First-principles data

Calculations on ordered Ga0.75Al0.25P [I-42m, tetragonal] with GLLB-SC yield a directional harmonic mean hole mass ⟨1/m_h*⟩⁻¹ of 0.280 m_0.
Experimentally, CsCl (CsCl structure, Pm-3m) at ambient pressure has a bulk modulus of 18.27 GPa (298 K, from single-crystal elastic constants). Calculations on B2 cesium chloride (at 4.5 GPa) with DFT-PBEsol yield a bulk modulus B_0 of 40 GPa.
With DFT-PBEsol, we obtain for VAl2 [P6/mmm] an average volume per atom of 14 Å3/atom.
Calculations on AlB2-type yttrium diboride [P6/mmm, hexagonal] with DFT-PBEsol yield an elastic constant C13 of 86.35 GPa, an elastic constant C33 of 351.1 GPa, an elastic constant C44 of 172.1 GPa, a polycrystalline Poisson's ratio ν (Hill average) of 0.145, a polycrystalline longitudinal sound velocity of 8.657 km s⁻¹ and a polycrystalline shear wave velocity of 5.580 km s⁻¹.
With PBEsol+D3(BJ), we obtain for BeCdSSe [P3m1] (-1.2% biaxial strain in the (0001) plane) an average volume per atom of 19 Å3/atom.
Calculations on MoHfN2 [P-6m2, hexagonal] with DFT-PBEsol yield an elastic constant C13 of 222.7 GPa, an elastic constant C33 of 503.8 GPa, an elastic constant C44 of 115.3 GPa, a ħω_p (directional average) of 4.071 eV, a ħω_p,ab of 4.270 eV and a bare c-axis plasma frequency ω_p,c of 3.641 eV.
Calculations on ordered CdSe0.25S0.75 [Cm, monoclinic] with DFT-PBEsol yield a bulk modulus B_0 of 59 GPa.
With GLLB-SC, we obtain for AlSrGeH [P3m1, trigonal] ((0001) in-plane biaxial strain of +1%) a directional harmonic mean hole mass ⟨1/m_h*⟩⁻¹ of 1.153 m_0.